Relaxed structures from a DFT study of interstitial K near the interface of Si4O5N2 on Si(001)

They can include metastable forms and reference structures, such as a clean host or a free molecule. Learned potentials proposed many of the starting structures, and made any amorphous part.

A periodic cell (H6KN22O54Si154, charge +1), relaxed in HSE06:
237
Lattice="11.5491 0 0 0 11.5491 0 -0.5436 -0.5228 28.8671" pbc="T T T"
O 10.939 7.182 0.146
O 0.392 11.388 0.328
O 3.28 11.31 0.371
Si 10.301 11.425 0.545
Si 2.176 3.593 0.649
Si 9.289 3.792 0.569
Si 4.926 11.334 0.636
Si 5.173 3.52 0.77
Si 9.5 7.418 0.998
Si 5.228 7.525 0.981
Si 1.825 11.413 1.163
Si 2.022 7.728 1.271
O 3.679 7.833 1.299
Si 9.565 1.793 1.856
O 6.21 8.364 1.907
Si 5.545 5.454 2.027
Si 9.552 9.584 1.981
Si 5.46 1.648 2.073
Si 1.727 5.539 2.07
Si 9.362 5.497 2.228
Si 1.857 1.89 2.26
Si 5.649 9.876 2.387
Si 1.704 9.593 2.562
Si 7.567 1.797 3.272
Si 11.359 1.911 3.439
Si 3.658 5.6 3.479
Si 11.358 5.569 3.479
Si 7.422 5.659 3.485
Si 7.699 9.792 3.519
Si 3.719 1.769 3.643
Si 11.24 9.538 3.639
Si 3.721 9.567 3.727
Si 7.52 7.691 4.749
Si 7.502 3.698 4.777
Si 11.339 -0.013 4.858
Si 7.626 0.071 4.905
Si 3.713 3.736 4.915
Si 11.37 3.732 4.912
Si 3.705 7.532 4.886
Si 11.338 7.529 4.852
Si 3.681 -0.084 5.041
Si 1.762 3.729 6.249
Si 5.642 3.718 6.24
Si 9.411 3.744 6.213
Si 1.737 7.565 6.198
Si 5.646 7.595 6.205
Si 9.407 7.578 6.192
Si 1.698 -0.074 6.253
Si 5.671 -0.073 6.251
Si 9.492 0.006 6.29
Si 1.717 9.515 7.538
Si 9.447 9.541 7.54
Si 1.742 1.82 7.619
Si 5.624 1.814 7.62
Si 1.749 5.667 7.597
Si 5.651 5.669 7.575
Si 9.418 5.673 7.583
Si 5.621 9.523 7.569
Si 9.46 1.876 7.66
Si 3.681 1.793 8.943
Si 3.7 5.672 8.934
Si 11.362 5.67 8.949
Si 3.65 9.533 8.88
Si 7.538 9.53 8.931
Si 11.368 9.531 8.915
Si -0.156 1.831 8.991
Si 7.524 1.807 8.985
Si 7.529 5.667 8.979
Si -0.166 -0.121 10.327
Si 3.657 -0.134 10.294
Si 7.519 -0.124 10.341
Si -0.159 3.741 10.322
Si 3.685 3.716 10.278
Si 7.513 3.724 10.309
Si -0.169 7.63 10.283
Si 3.66 7.635 10.265
Si 7.531 7.622 10.298
Si 9.441 3.675 11.628
Si 9.466 7.642 11.636
Si 5.58 7.695 11.62
Si 1.766 -0.138 11.701
Si 5.558 -0.132 11.674
Si 9.459 -0.122 11.69
Si 1.779 3.696 11.659
Si 5.591 3.717 11.651
Si 1.748 7.595 11.665
Si 9.483 5.646 12.844
Si 5.531 5.729 12.854
Si 5.556 1.783 13.026
Si 1.757 5.624 12.974
Si 1.746 1.786 13.07
Si 9.443 1.79 13.063
Si 1.801 9.494 13.089
Si 9.447 9.526 13.081
Si 5.609 9.553 13.12
Si 7.513 5.798 14.037
Si -0.215 5.463 14.251
Si 3.693 5.699 14.314
Si -0.186 1.732 14.446
Si 7.476 1.741 14.381
Si 3.67 1.834 14.447
Si -0.156 9.445 14.403
Si 3.707 9.481 14.533
Si 7.551 9.651 14.516
Si 7.318 3.877 15.273
Si -0.132 7.386 15.527
Si 7.517 7.569 15.579
Si 3.607 3.831 15.746
Si -0.195 -0.214 15.813
Si 3.724 -0.081 15.82
Si -0.269 3.637 15.833
Si 3.727 7.492 15.869
Si 7.611 0.006 16.06
Si 9.053 3.868 16.733
Si 5.619 4.461 16.793
Si 9.47 7.095 16.757
Si 5.768 6.812 16.932
Si 1.681 6.89 16.916
Si 1.736 0.198 17.024
H 1.719 1.697 17.035
Si 1.698 4.386 17.061
Si 5.565 -0.024 17.313
N 9.267 5.441 17.384
Si 9.665 -0.037 17.48
O 8.293 2.769 17.77
O 1.373 7.854 18.218
O 5.354 10.131 18.214
O 6.035 3.96 18.337
N 5.634 1.36 18.429
N 9.741 7.635 18.402
O 1.977 3.717 18.545
O 6.256 7 18.492
O 9.446 10.23 18.451
O 10.225 1.093 18.561
Si 6.892 2.607 18.599
Si 9.672 6.008 18.919
Si 1.835 -0.05 19.356
O 11.107 5.443 19.419
Si 9.367 8.936 19.411
Si 4.417 9.95 19.549
N 3.549 -0.095 19.614
O 3.411 8.674 19.561
Si 1.806 8.376 19.674
Si 4.526 1.331 19.786
N 1.038 1.487 19.946
Si 7.112 7.065 19.863
Si 1.906 3.041 20.018
N 7.786 8.659 20.02
Si 10.868 1.3 20.05
O 7.394 2.306 20.102
N 8.443 5.906 20.086
N 1.186 9.989 20.057
N 3.464 2.526 20.579
O 1.342 7.098 20.656
O 10.36 9.024 20.744
O 7.544 -0.312 20.837
Si 0.422 5.708 20.768
O 5.396 9.708 20.813
O 10.14 2.472 20.908
H 6.121 6.835 20.919
O 10.642 -0.013 20.961
O 1.286 4.296 20.954
Si 6.996 9.734 21.071
Si 7.029 1.181 21.23
Si -0.099 10.162 21.184
N 5.35 1.161 21.338
Si 8.976 5.624 21.679
N 10.698 5.904 21.953
H 2.868 0.515 22.077
Si 3.859 1.594 22.063
O 8.639 4.137 22.215
Si 9.242 2.643 22.263
O 7.967 1.654 22.459
O 8.067 6.657 22.536
O 7.279 9.24 22.606
O 0.527 10.246 22.699
Si 7.219 7.784 23.298
O 5.639 7.371 23.399
H 0.964 4.465 23.549
O 10.165 2.381 23.564
Si 10.914 6.145 23.629
O 3.948 1.97 23.66
N 0.761 5.278 24.114
O 10.865 7.7 24.104
Si 1.025 10.791 24.163
O 2.538 -0.181 24.338
H 7.07 4.391 24.26
O 9.627 5.519 24.4
O 3.27 8.085 24.373
O 0.075 0.469 24.61
Si 4.737 7.489 24.724
Si 3.614 0.908 24.877
Si 10.492 1.573 24.918
N 7.845 7.716 24.898
N 7.112 4.928 25.115
N 0.941 9.424 25.207
Si 8.39 6.062 25.278
O 4.938 0.126 25.373
Si 10.956 8.688 25.396
O 4.605 6.018 25.463
O 9.822 9.828 25.526
O 9.22 0.828 25.584
Si 2.209 8.354 25.576
Si 1.236 5.324 25.732
N 5.407 8.566 25.875
O 11.001 2.671 25.984
O 1.723 6.851 25.975
Si 7.093 8.778 26.036
O 2.402 4.242 26.132
Si 5.77 5.072 26.136
N 7.289 10.492 26.072
O 3.077 1.748 26.163
Si 8.919 10.955 26.288
Si 5.899 -0.185 26.656
N 5.071 3.612 26.715
O 10.949 7.82 26.752
Si 3.381 3.159 26.893
N 0.016 5.135 26.945
N 8.897 6.09 26.9
O 2.982 8.857 26.908
O 6.356 1.22 27.325
Si -0.416 3.51 27.344
Si 4.551 8.916 27.31
Si 10.487 6.41 27.404
O 6.349 5.848 27.466
O 7.49 8.281 27.532
Si 6.05 2.709 27.9
K 3.021 5.921 27.928
Si 7.672 6.705 27.933
N 5.047 10.459 27.898
O 9.217 11.011 27.88
O 0.701 2.754 28.219
O 9.885 3.571 28.33
O 7.446 3.311 28.435
O 4.795 7.718 28.38
N 3.156 3.163 28.65
H 1.169 7.412 28.703

A periodic cell (H6KN22O54Si154, net moment 1 μB), relaxed in HSE06:
237
Lattice="11.5491 0 0 0 11.5491 0 -0.5436 -0.5228 28.8671" pbc="T T T"
O 10.94 7.2 0.157
K 2.263 5.139 0.294
O 0.345 11.434 0.374
O 3.433 11.15 0.531
Si 10.268 11.449 0.545
Si 9.353 3.8 0.586
O 4.848 6.033 0.641
Si 5.16 3.192 0.745
Si 5.065 11.189 0.709
Si 4.535 7.624 0.77
Si 1.89 0.1 1.033
Si 9.507 7.44 1.003
Si 2.281 7.943 1.303
Si 9.557 1.797 1.879
O 5.664 8.031 1.863
Si 5.312 5.175 2.017
Si 9.581 9.58 1.986
Si 5.516 1.461 2.171
Si 1.845 2.121 2.225
Si 9.317 5.518 2.224
Si 5.634 9.621 2.361
Si 1.795 9.822 2.474
Si 1.702 6.341 2.894
Si 7.59 1.746 3.313
Si 11.386 1.902 3.429
Si 7.303 5.596 3.392
Si 7.681 9.638 3.462
Si 3.678 1.764 3.618
Si 11.195 5.636 3.631
Si 11.333 9.524 3.579
Si 3.703 5.576 3.696
Si 3.722 9.617 3.758
Si 7.489 7.599 4.739
Si 11.343 -0.035 4.833
Si 7.479 3.676 4.764
Si 7.596 -0.046 4.858
Si 11.349 3.708 4.928
Si 11.284 7.595 4.935
Si 3.709 3.658 5.001
Si 3.725 7.586 4.953
Si 3.67 -0.051 5.069
Si 9.47 -0.046 6.249
Si 9.386 3.74 6.214
Si 1.726 7.567 6.221
Si 9.345 7.602 6.237
Si 1.679 -0.087 6.262
Si 5.67 -0.071 6.256
Si 1.734 3.706 6.281
Si 5.655 3.704 6.276
Si 5.663 7.63 6.253
Si 1.718 1.797 7.638
Si 5.639 1.801 7.642
Si 9.431 1.841 7.625
Si 1.742 5.66 7.606
Si 5.648 5.674 7.584
Si 9.408 5.669 7.587
Si 1.705 9.512 7.56
Si 5.631 9.549 7.604
Si 9.405 9.549 7.577
Si 3.676 1.781 8.942
Si 3.696 5.664 8.937
Si 3.645 9.533 8.89
Si 11.349 9.521 8.923
Si 7.53 1.794 9.004
Si 11.36 1.807 8.984
Si 7.524 5.668 8.987
Si 11.352 5.66 8.95
Si 7.524 9.556 8.981
Si -0.182 -0.133 10.333
Si 3.655 -0.138 10.304
Si -0.173 3.725 10.313
Si 3.683 3.707 10.275
Si 7.514 3.723 10.312
Si -0.176 7.618 10.283
Si 3.657 7.629 10.264
Si 7.525 7.622 10.307
Si 7.515 -0.112 10.384
Si 1.772 3.686 11.648
Si 9.438 3.675 11.633
Si 9.462 7.635 11.637
Si 5.573 7.691 11.621
Si 1.759 -0.146 11.7
Si 5.549 -0.13 11.695
Si 9.459 -0.126 11.712
Si 5.588 3.713 11.65
Si 1.745 7.585 11.658
Si 9.482 5.645 12.847
Si 5.527 5.726 12.854
Si 5.552 1.788 13.034
Si 1.757 5.616 12.966
Si 1.745 1.78 13.065
Si 9.445 1.793 13.067
Si 1.801 9.48 13.08
Si 5.607 9.543 13.124
Si 9.448 9.512 13.082
Si 7.511 5.803 14.033
Si -0.211 5.462 14.246
Si 3.691 5.695 14.314
Si -0.183 1.731 14.441
Si 7.479 1.745 14.379
Si 3.666 1.831 14.446
Si -0.152 9.43 14.393
Si 3.703 9.466 14.528
Si 7.554 9.633 14.512
Si 7.328 3.885 15.269
Si -0.126 7.381 15.53
Si 7.527 7.559 15.592
Si 3.607 3.827 15.743
Si -0.192 -0.226 15.788
Si 3.718 -0.096 15.804
Si -0.261 3.637 15.821
Si 3.734 7.485 15.878
Si 7.618 -0.009 16.033
Si 9.071 3.876 16.722
Si 5.623 4.458 16.782
Si 9.484 7.085 16.77
Si 5.781 6.804 16.949
Si 1.685 6.893 16.923
Si 1.731 0.188 17.008
H 1.717 1.688 17.018
Si 1.698 4.394 17.047
Si 5.574 -0.05 17.27
Si 9.67 -0.051 17.446
N 9.293 5.433 17.411
O 8.305 2.754 17.724
O 1.375 7.847 18.232
O 5.374 10.115 18.192
O 6.049 3.95 18.321
N 5.64 1.356 18.352
N 9.765 7.634 18.407
O 9.451 10.228 18.434
O 10.249 1.1 18.492
Si 6.904 2.59 18.546
O 1.965 3.726 18.529
O 6.288 6.959 18.509
Si 9.706 6.011 18.943
Si 1.838 -0.054 19.338
Si 9.378 8.939 19.405
O 11.139 5.456 19.456
Si 4.432 9.944 19.527
N 3.557 -0.104 19.556
O 3.42 8.673 19.55
Si 4.537 1.322 19.705
Si 1.816 8.377 19.684
N 1.045 1.492 19.92
Si 7.146 7.048 19.882
Si 10.87 1.318 19.989
O 7.417 2.272 20.036
Si 1.922 3.041 19.997
N 7.799 8.651 20.009
N 8.499 5.92 20.128
N 1.197 9.994 20.061
N 3.488 2.515 20.509
O 1.372 7.103 20.676
O 10.368 9.039 20.738
O 7.572 -0.334 20.81
O 10.12 2.498 20.813
Si 0.459 5.705 20.804
O 5.409 9.704 20.793
O 10.618 0.003 20.882
H 6.156 6.819 20.938
O 1.337 4.297 20.955
Si 7.01 9.721 21.064
N 5.367 1.125 21.237
Si 7.042 1.159 21.169
Si -0.107 10.198 21.168
Si 9.034 5.639 21.73
H 2.878 0.507 22.008
Si 3.892 1.565 21.977
N 10.77 5.876 22.025
Si 9.243 2.638 22.189
O 8.672 4.142 22.221
O 7.952 1.669 22.397
O 8.103 6.666 22.571
O 7.301 9.237 22.596
O 0.486 10.362 22.681
Si 7.226 7.791 23.321
O 10.191 2.281 23.433
O 5.639 7.412 23.388
O 4.061 1.94 23.546
H 1.353 4.803 23.675
Si 10.983 6.155 23.712
O 10.814 7.732 24.082
Si 1.003 10.86 24.159
O 2.531 -0.127 24.276
H 7.101 4.367 24.331
N 0.885 5.444 24.301
O 3.234 8.045 24.37
O 9.678 5.527 24.454
O 0.089 0.538 24.69
Si 4.719 7.483 24.716
Si 3.622 0.962 24.797
Si 10.432 1.597 24.865
N 7.834 7.729 24.924
N 0.894 9.454 25.133
N 7.145 4.947 25.156
Si 8.412 6.078 25.303
O 4.894 0.203 25.443
O 4.64 5.994 25.387
Si 10.927 8.717 25.37
O 9.179 0.828 25.531
O 9.799 9.853 25.512
Si 2.208 8.471 25.572
O 10.731 2.843 25.838
O 3.013 1.991 25.874
Si 1.385 5.513 25.946
N 5.373 8.575 25.868
N 7.266 10.506 26.04
Si 7.055 8.793 26.053
Si 5.786 5.127 26.168
O 1.831 7.037 26.252
Si 8.891 10.97 26.274
O 2.547 4.47 26.415
Si 5.928 -0.13 26.672
N 5.172 3.632 26.742
O 10.93 7.843 26.725
O 2.963 9.358 26.677
Si 3.5 3.205 26.841
N 8.893 6.116 26.933
N 0.034 5.179 26.992
Si -0.436 3.521 27.231
Si 4.449 9.076 27.219
O 6.482 1.258 27.293
Si 10.482 6.447 27.419
O 6.321 5.968 27.465
O 7.47 8.331 27.556
O 0.791 2.651 27.792
Si 6.135 2.724 27.923
N 5.127 10.497 27.918
O 9.192 11.037 27.867
Si 7.661 6.755 27.956
O 4.332 7.872 28.275
O 7.531 3.375 28.424
O 10.05 3.508 28.428
N 3.269 2.583 28.455
Si 1.778 1.618 28.608
H 1.164 7.212 28.819

A periodic cell (H6KN22O54Si154, charge -1), relaxed in HSE06:
237
Lattice="11.5491 0 0 0 11.5491 0 -0.5436 -0.5228 28.8671" pbc="T T T"
O 10.936 7.212 0.165
O 0.345 11.439 0.361
O 3.427 11.163 0.513
Si 9.349 3.803 0.589
K 2.079 5.044 0.562
O 4.837 6.016 0.633
Si 10.27 11.444 0.551
Si 5.163 3.194 0.747
Si 4.534 7.609 0.746
Si 5.056 11.187 0.714
Si 9.503 7.433 1.02
Si 1.883 0.078 1.055
Si 2.296 7.928 1.262
O 5.672 8.024 1.83
Si 9.558 1.793 1.881
Si 5.316 5.165 2.013
Si 9.582 9.573 1.998
Si 5.51 1.456 2.171
Si 1.843 2.094 2.22
Si 9.318 5.503 2.234
Si 5.622 9.603 2.356
Si 1.791 9.791 2.442
Si 1.735 6.614 3.101
Si 7.586 1.74 3.312
Si 11.389 1.875 3.435
Si 7.296 5.594 3.381
Si 7.67 9.626 3.459
Si 3.67 1.747 3.621
Si 11.245 5.613 3.565
Si 11.347 9.485 3.577
Si 3.698 5.547 3.662
Si 3.706 9.582 3.748
Si 7.485 7.59 4.74
Si 11.347 -0.068 4.826
Si 7.474 3.677 4.757
Si 7.594 -0.057 4.854
Si 11.351 3.707 4.9
Si 3.693 7.542 4.931
Si 11.312 7.54 4.91
Si 3.709 3.651 4.986
Si 3.668 -0.082 5.056
Si 9.472 -0.06 6.242
Si 9.391 3.74 6.194
Si 1.722 7.559 6.222
Si 5.649 7.632 6.233
Si 9.354 7.6 6.216
Si 1.681 -0.107 6.262
Si 5.666 -0.083 6.251
Si 1.73 3.707 6.267
Si 5.648 3.699 6.266
Si 1.718 1.793 7.622
Si 5.638 1.796 7.633
Si 9.432 1.838 7.608
Si 1.74 5.657 7.608
Si 5.648 5.676 7.569
Si 9.404 5.67 7.571
Si 1.704 9.496 7.572
Si 5.637 9.539 7.601
Si 9.399 9.536 7.571
Si 3.675 1.778 8.933
Si 3.698 5.658 8.928
Si 11.346 5.654 8.94
Si 3.651 9.532 8.888
Si 11.342 9.52 8.921
Si 7.532 1.788 8.993
Si 11.36 1.803 8.971
Si 7.522 5.662 8.973
Si 7.526 9.555 8.979
Si -0.187 -0.134 10.328
Si 3.659 -0.139 10.3
Si -0.177 3.72 10.304
Si 3.685 3.703 10.269
Si 7.513 3.718 10.303
Si -0.18 7.613 10.275
Si 3.658 7.624 10.256
Si 7.525 7.615 10.298
Si 7.517 -0.114 10.382
Si 1.77 3.683 11.639
Si 5.589 3.709 11.646
Si 9.436 3.669 11.627
Si 1.744 7.583 11.649
Si 9.461 7.632 11.631
Si 5.574 7.686 11.616
Si 1.759 -0.147 11.692
Si 5.551 -0.127 11.694
Si 9.458 -0.124 11.712
Si 9.482 5.642 12.843
Si 5.529 5.723 12.85
Si 5.554 1.788 13.036
Si 1.757 5.614 12.96
Si 1.745 1.779 13.059
Si 9.443 1.792 13.067
Si 1.801 9.478 13.073
Si 5.609 9.542 13.118
Si 9.448 9.511 13.078
Si 7.512 5.8 14.031
Si -0.211 5.462 14.243
Si 3.692 5.694 14.31
Si -0.183 1.731 14.438
Si 7.479 1.746 14.382
Si 3.665 1.832 14.444
Si -0.152 9.429 14.389
Si 3.704 9.466 14.523
Si 7.555 9.632 14.509
Si 7.329 3.885 15.272
Si -0.124 7.38 15.528
Si 7.53 7.558 15.59
Si 3.607 3.828 15.742
Si -0.191 -0.227 15.787
Si 3.719 -0.096 15.802
Si -0.261 3.637 15.82
Si 3.736 7.485 15.875
Si 7.619 -0.01 16.034
Si 9.072 3.878 16.724
Si 5.622 4.459 16.783
Si 9.487 7.086 16.77
Si 5.784 6.805 16.948
Si 1.687 6.894 16.922
Si 1.732 0.187 17.008
H 1.719 1.687 17.025
Si 1.698 4.395 17.047
Si 5.575 -0.048 17.27
Si 9.672 -0.05 17.445
N 9.297 5.435 17.415
O 8.306 2.759 17.732
O 1.378 7.848 18.234
O 5.374 10.118 18.195
O 6.046 3.952 18.325
N 5.641 1.356 18.357
N 9.77 7.637 18.41
O 9.457 10.232 18.439
O 10.249 1.103 18.493
Si 6.903 2.593 18.548
O 1.966 3.728 18.532
O 6.294 6.961 18.509
Si 9.71 6.014 18.946
Si 1.839 -0.053 19.338
Si 9.382 8.942 19.408
O 11.142 5.459 19.463
Si 4.434 9.947 19.53
N 3.558 -0.102 19.562
O 3.421 8.675 19.555
Si 4.538 1.324 19.711
Si 1.817 8.379 19.686
N 1.046 1.494 19.923
Si 7.151 7.05 19.883
Si 10.87 1.321 19.99
O 7.414 2.278 20.04
Si 1.923 3.043 19.999
N 7.802 8.655 20.01
N 8.504 5.924 20.131
N 1.198 9.995 20.065
N 3.489 2.517 20.513
O 1.375 7.105 20.68
O 10.371 9.042 20.743
O 7.572 -0.329 20.81
O 10.121 2.499 20.817
Si 0.461 5.708 20.812
O 5.412 9.706 20.795
O 10.617 0.004 20.881
H 6.158 6.822 20.936
O 1.339 4.298 20.958
Si 7.013 9.724 21.066
N 5.367 1.128 21.243
Si 7.042 1.163 21.172
Si -0.105 10.203 21.174
Si 9.038 5.645 21.736
H 2.882 0.509 22.013
Si 3.893 1.569 21.985
N 10.775 5.88 22.033
Si 9.244 2.643 22.194
O 8.673 4.147 22.219
O 7.953 1.673 22.399
O 8.103 6.676 22.565
O 7.305 9.243 22.596
O 0.488 10.379 22.684
Si 7.228 7.796 23.325
O 10.188 2.289 23.439
O 5.641 7.418 23.383
O 4.058 1.952 23.55
H 1.319 4.766 23.714
Si 10.987 6.161 23.724
O 10.822 7.739 24.09
Si 1.002 10.876 24.168
O 2.525 -0.102 24.283
H 7.105 4.371 24.338
N 0.886 5.452 24.316
O 9.672 5.534 24.448
O 3.237 8.054 24.365
O 0.083 0.551 24.695
Si 4.722 7.49 24.715
Si 3.621 0.982 24.813
Si 10.428 1.611 24.878
N 7.838 7.734 24.923
N 0.896 9.467 25.134
N 7.146 4.953 25.16
Si 8.413 6.083 25.313
O 4.891 0.209 25.442
O 4.646 6.002 25.384
Si 10.93 8.728 25.378
O 9.177 0.837 25.54
O 9.802 9.866 25.505
Si 2.213 8.484 25.57
O 10.723 2.863 25.842
O 3.021 2.015 25.887
N 5.377 8.586 25.858
Si 1.386 5.527 25.968
N 7.267 10.512 26.034
Si 7.058 8.799 26.053
Si 5.787 5.132 26.174
O 1.823 7.058 26.246
Si 8.89 10.976 26.279
O 2.553 4.492 26.413
Si 5.926 -0.129 26.673
N 5.171 3.641 26.748
O 10.927 7.858 26.733
O 2.972 9.37 26.67
Si 3.494 3.234 26.868
N 8.897 6.126 26.938
N 0.036 5.192 27.006
Si -0.43 3.534 27.239
Si 4.456 9.076 27.218
O 6.482 1.261 27.279
Si 10.484 6.46 27.432
O 6.328 5.977 27.463
O 7.474 8.337 27.554
O 0.8 2.666 27.781
Si 6.135 2.723 27.925
N 5.13 10.497 27.918
O 9.189 11.032 27.87
Si 7.664 6.763 27.966
O 4.35 7.852 28.245
O 7.542 3.366 28.404
O 10.06 3.513 28.44
N 3.257 2.614 28.473
Si 1.786 1.607 28.578
H 1.192 7.129 28.783

A periodic cell (H6KN22O54Si154, charge -1), relaxed in HSE06:
237
Lattice="11.5491 0 0 0 11.5491 0 -0.5436 -0.5228 28.8671" pbc="T T T"
O 10.955 7.196 0.121
H 1.788 7.871 0.067
O 0.381 11.318 0.418
O 3.383 11.115 0.524
Si 9.357 3.809 0.584
Si 10.304 11.405 0.573
Si 5.13 3.242 0.747
O 5.032 6.091 0.695
Si 5.014 11.198 0.729
Si 4.555 7.639 0.891
Si 9.537 7.397 1.004
Si 1.873 11.471 1.19
Si 2.253 7.707 1.481
Si 9.59 1.792 1.87
O 5.69 8.092 1.954
Si 9.59 9.545 2
Si 5.313 5.186 2.085
Si 5.494 1.488 2.155
Si 1.873 2.019 2.19
Si 9.377 5.5 2.272
Si 1.661 5.562 2.352
Si 5.63 9.684 2.419
Si 1.812 9.64 2.576
Si 7.594 1.749 3.29
Si 11.412 1.926 3.429
Si 7.332 5.592 3.404
Si 7.697 9.648 3.485
Si 3.683 1.78 3.636
Si 3.58 5.616 3.646
Si 11.303 5.676 3.643
Si 11.316 9.522 3.631
Si 3.74 9.631 3.843
Si 7.495 7.595 4.749
Si 11.348 -0.009 4.835
Si 7.496 3.672 4.768
Si 7.613 -0.028 4.862
Si 11.351 3.736 4.929
Si 3.713 3.706 4.975
Si 3.727 7.566 4.964
Si 11.282 7.596 4.964
Si 3.682 -0.015 5.105
Si 9.397 3.727 6.22
Si 1.731 7.577 6.234
Si 9.349 7.594 6.248
Si 1.679 -0.07 6.273
Si 5.688 -0.07 6.269
Si 9.481 -0.037 6.258
Si 1.744 3.71 6.271
Si 5.653 3.7 6.263
Si 5.66 7.607 6.255
Si 1.72 1.813 7.645
Si 5.646 1.807 7.645
Si 9.436 1.842 7.64
Si 1.743 5.659 7.606
Si 5.655 5.659 7.59
Si 9.408 5.66 7.592
Si 1.707 9.522 7.562
Si 5.636 9.537 7.6
Si 9.407 9.548 7.576
Si 3.68 1.782 8.942
Si 3.697 5.662 8.936
Si 3.648 9.536 8.888
Si 11.35 9.526 8.924
Si 7.531 1.796 9.011
Si 11.364 1.813 8.992
Si 7.527 5.662 8.994
Si 11.354 5.66 8.951
Si 7.526 9.553 8.98
Si -0.181 -0.13 10.335
Si 3.656 -0.136 10.302
Si -0.174 3.73 10.319
Si 3.683 3.706 10.276
Si 7.515 3.721 10.32
Si -0.177 7.621 10.281
Si 3.658 7.63 10.26
Si 7.526 7.62 10.307
Si 7.513 -0.115 10.383
Si 1.773 3.685 11.649
Si 9.438 3.675 11.637
Si 9.463 7.637 11.636
Si 5.573 7.692 11.619
Si 1.76 -0.145 11.698
Si 5.547 -0.13 11.693
Si 9.457 -0.125 11.71
Si 5.587 3.712 11.652
Si 1.745 7.587 11.655
Si 9.48 5.647 12.846
Si 5.525 5.726 12.849
Si 5.549 1.786 13.032
Si 1.755 5.617 12.962
Si 1.743 1.781 13.064
Si 9.442 1.792 13.067
Si 1.798 9.482 13.078
Si 5.605 9.544 13.121
Si 9.446 9.515 13.081
Si 7.507 5.804 14.029
Si -0.213 5.463 14.242
Si 3.69 5.693 14.308
Si -0.186 1.732 14.439
Si 7.474 1.743 14.376
Si 3.664 1.832 14.443
Si -0.156 9.434 14.394
Si 3.7 9.467 14.523
Si 7.551 9.638 14.509
Si 7.319 3.883 15.261
Si -0.132 7.381 15.523
Si 7.519 7.563 15.584
Si 3.604 3.827 15.74
Si -0.198 -0.221 15.791
Si 3.715 -0.095 15.8
Si -0.265 3.638 15.817
Si 3.729 7.485 15.867
Si 7.615 -0.007 16.033
Si 9.063 3.875 16.709
Si 5.619 4.46 16.778
Si 9.474 7.085 16.756
Si 5.771 6.807 16.937
Si 1.681 6.889 16.907
Si 1.729 0.197 17
H 1.718 1.696 17.013
Si 1.694 4.392 17.042
Si 5.571 -0.046 17.267
N 9.273 5.434 17.394
Si 9.664 -0.045 17.451
O 8.301 2.756 17.72
O 1.376 7.851 18.212
O 5.371 10.12 18.192
N 5.634 1.362 18.346
O 6.047 3.955 18.319
N 9.75 7.631 18.397
O 9.445 10.226 18.429
O 10.232 1.1 18.512
Si 6.9 2.594 18.542
O 1.964 3.725 18.526
O 6.264 6.972 18.5
Si 9.682 6.006 18.927
Si 1.832 -0.051 19.326
O 11.119 5.446 19.426
Si 9.366 8.935 19.395
O 3.416 8.675 19.547
Si 4.427 9.948 19.525
N 3.551 -0.101 19.551
Si 4.53 1.327 19.699
Si 1.81 8.378 19.666
N 1.038 1.492 19.92
Si 7.124 7.052 19.871
Si 10.863 1.313 20.006
O 7.416 2.276 20.032
Si 1.913 3.041 19.994
N 7.788 8.651 20.001
N 1.188 9.992 20.033
N 8.466 5.912 20.106
N 3.48 2.517 20.51
O 1.355 7.101 20.65
O 10.363 9.029 20.721
O 7.57 -0.33 20.798
Si 0.434 5.708 20.777
O 5.404 9.709 20.791
O 10.62 -0.009 20.893
O 10.125 2.485 20.851
O 1.313 4.299 20.943
H 6.133 6.826 20.926
Si 7.006 9.726 21.059
N 5.364 1.127 21.225
Si 7.04 1.162 21.164
Si -0.107 10.181 21.152
Si 8.999 5.641 21.71
H 2.868 0.505 21.991
Si 3.889 1.554 21.974
N 10.73 5.896 21.976
Si 9.236 2.641 22.22
O 8.651 4.143 22.209
O 7.945 1.665 22.399
O 8.08 6.682 22.546
O 7.306 9.252 22.59
O 0.51 10.309 22.651
Si 7.225 7.808 23.324
O 5.639 7.44 23.393
O 4.078 1.894 23.546
O 10.159 2.314 23.489
H 1.257 4.76 23.543
Si 10.948 6.178 23.658
O 10.793 7.746 24.053
Si 1.022 10.819 24.129
O 2.556 -0.187 24.237
N 0.861 5.446 24.169
H 7.123 4.357 24.307
O 9.658 5.537 24.409
O 3.253 8.057 24.357
O 0.095 0.502 24.611
Si 4.728 7.489 24.73
Si 3.647 0.888 24.784
Si 10.471 1.577 24.89
N 7.831 7.738 24.924
N 7.148 4.949 25.123
N 0.905 9.426 25.111
Si 8.408 6.082 25.291
O 4.923 0.138 25.423
O 4.646 5.99 25.374
Si 10.927 8.718 25.354
O 9.804 9.855 25.5
O 9.214 0.823 25.568
Si 2.21 8.433 25.56
Si 1.364 5.454 25.801
O 3.03 1.887 25.873
O 10.892 2.758 25.885
N 5.371 8.554 25.914
Si 5.794 5.111 26.143
Si 7.055 8.783 26.083
N 7.279 10.497 26.082
O 2.53 4.359 26.161
O 1.845 6.961 26.168
Si 8.909 10.96 26.302
Si 5.92 -0.151 26.701
N 5.174 3.616 26.7
O 10.952 7.848 26.703
O 2.945 9.287 26.698
Si 3.508 3.152 26.768
N 0.025 5.189 26.882
N 8.905 6.122 26.908
O 6.448 1.252 27.308
Si -0.409 3.552 27.261
Si 4.43 9.045 27.269
O 6.337 5.956 27.43
Si 10.5 6.447 27.386
O 7.482 8.31 27.576
Si 6.11 2.726 27.942
N 5.094 10.487 27.937
O 9.243 11.007 27.885
O 0.828 2.875 27.98
Si 7.675 6.727 27.958
O 9.961 3.54 28.331
N 3.286 2.641 28.416
O 4.305 7.877 28.362
O 7.497 3.374 28.462
Si 1.776 1.678 28.627
K 2.17 5.04 28.57
